## CaMg5Sb4 (I-4m2)
r2SCAN+rVV10 results
wavenumber of the softest optical phonon: -50 cm^-1
highest Γ-point phonon frequency including LO–TO splitting: 296 cm^-1

## rhombohedral silver scandium sulfide AgScS2 (R-3m)
r2SCAN+rVV10 results
wavenumber of the softest optical phonon: 50 cm^-1
highest Γ-point phonon frequency including LO–TO splitting: 363 cm^-1
frequency of Ag vibrating in phase with its periodic images: 55 cm^-1

## Pb3CdI8 (R-3m)
r2SCAN+rVV10 results
wavenumber of the softest optical phonon: 11 cm^-1
maximum phonon frequency ω_max: 133 cm^-1

## cubic cesium calcium bromide
r2SCAN+rVV10 results
wavenumber of the softest optical phonon: 40 cm^-1
maximum phonon frequency ω_max: 258 cm^-1